Simulation summary

DFT (r2SCAN) gives Al2AuAgLa (space group I-4m2) an electric field gradient Vzz at La of 1.80 ×10²¹ V/m², an EFG asymmetry parameter η at the La site of 0.00, a magnitude of CQ(La) of 8.94 MHz, a maximum lanthanum nuclear quadrupole resonance (NQR) frequency of 1.92 MHz, an electric field gradient Vzz at Ag of -1.97 ×10²¹ V/m² and an EFG asymmetry parameter η at the Ag site of 0.00.
DFT (r2SCAN) gives InMn4Hf5 (space group P4/mmm) an electric field gradient Vzz at In of -1.38 ×10²¹ V/m², an EFG asymmetry parameter η at the In site of 0.00, a magnitude of CQ(In) of 25.8 MHz and a maximum indium nuclear quadrupole resonance (NQR) frequency of 4.29 MHz.
DFT (r2SCAN) gives Hf2CBi (space group P63/mmc) an electric field gradient Vzz at Hf of 8.58 ×10²¹ V/m², an EFG asymmetry parameter η at the Hf site of 0.00, a magnitude of CQ(Hf) of 699 MHz, a maximum hafnium nuclear quadrupole resonance (NQR) frequency of 150 MHz, an electric field gradient Vzz at C of 0.07 ×10²¹ V/m² and an EFG asymmetry parameter η at the C site of 0.00.
r²SCAN+U predicts that UFrI6 (space group C2) has an electric field gradient Vzz at Fr of 6.45 ×10²¹ V/m² and an EFG asymmetry parameter η at the Fr site of 0.09.